Calculations on Mg2BO3F [R-3c] with PBEsol yield a bulk modulus B of 77 GPa.
With TASK, we obtain for C2H8N2 [P21/c] (remark: doubtful) a directionally averaged hole effective mass (harmonic mean) of 1.571 m_e.
Calculations on the calcium lanthanum oxide CaLa2O4 [Fd-3m] with SevenNet-0 (machine-learned potential) yield an atomic volume of 18.8 Å³ per atom.
Calculations on CdBaPCl [R3m] with PBEsol yield a m_e* of 0.18 m_e.